Computed values

## CuF8Ni2Sr [Cmmm, #65]
r²SCAN+U shifted to the HSE06 gap results
lowest photon energy with direct absorption coefficient α_dir ≥ 1 μm⁻¹: 5.94 eV
calculated absorption onset energy minus bandgap: 1.41 eV
lowest photon energy with direct absorption coefficient α_dir ≥ 10 μm⁻¹: 6.25 eV
direct-transition absorption coefficient α(589 nm): 0.00 per μm
η_max of an ideal 0.5 μm thick solar cell (direct transitions only): 0.0 %